{"formula": "Ni3Al", "sg": "No. 221", "case": "L1_2 structure, uniaxial tension along [111], all other stress components relaxed", "xc": "PBEsol", "remark": "past the first instability in PBEsol", "shortest Ni-Ni distance (among the unstrained crystal's neighbours, at the highest stress) [Å]": 2.42, "longest Ni-Ni distance (among the unstrained crystal's neighbours, at the highest stress) [Å]": 2.90, "shortest Ni-Al distance (among the unstrained crystal's neighbours, at the highest stress) [Å]": 2.42, "longest Ni-Al distance (among the unstrained crystal's neighbours, at the highest stress) [Å]": 2.90}